DFT results

formula & system & method & remark & zinc-67 quadrupolar coupling C_Q [MHz] \\
\hline
In-Ga-Zn oxide (amorphous, 1:1:4 metal atomic ratio) & Zn atom (bonded to 4 O; 3.57 Å from the defect) at interstitial H (charge -1; as H on metal; nearest metals Zn at 1.6 Å, Zn at 2.0 Å, Zn at 2.5 Å, Zn at 2.7 Å and Zn at 3.1 Å) & HSE06 on r2SCAN geometries & such values missed their lab check; a learned potential made the glass; usually not the lowest form at this charge & 21.3 \\